| Formula | Space group | Case | Functional | Calculated band gap [eV] | experimental value |
|---|---|---|---|---|---|
| Al3BP3As | Pmm2 | - | HSE06 hybrid DFT | 1.41 | - |
| half-Heusler PtHfGe | - | - | r2SCAN+SOC | 1.16 | - |
| rock-salt ZrS | Fm-3m | - | HSE06 hybrid DFT | 0.00 | band gap = 0 eV (NaCl type, a metal, no gap) |
| tetragonal Pb$_{4}$CdSSe$_{4}$ | I$\bar{4}$m2, no. 119 | using the CdHg$_{4}$SSe$_{4}$ cell parameters | HSE06 hybrid DFT | 0.26 | - |